DFT results

We ran RPBE on the (0001) surface of Zr13Hg6N8 (P-3m1) (remark: on (0001), next to Hg) and found that its RPBE energy of H2O fragments coadsorbed on neighboring sites is 1.05 eV.